Simulation summary

Compound, System, Functional, Minimum bond length from adsorbed-species carbon to surface ruthenium [angstrom], Minimum bond length from adsorbed-species hydrogen to surface ruthenium [angstrom], Largest C-H bond length inside the adsorbate [angstrom], d(C–C) in the adsorbate [angstrom]
C2H5 on Ru(0001) with 1.9 chd nm⁻² preadsorbed, "1.59 nm² cell, chd: 1,3-cyclohexadiene", rev-vdW-DF2, 2.17, 1.94, 1.16, 1.53